PBE+D3 run on CdIn2S4 (Fd-3m) finished: static dielectric constant ε0 = 13; vs lab value: static permittivity = 17
r²SCAN+rVV10 run on corundum-type Mg₄O₉Ta₂ (P3̄c1) finished: static dielectric constant ε0 = 12; vs lab value: static permittivity = 11.5 (ceramic, at microwave frequency)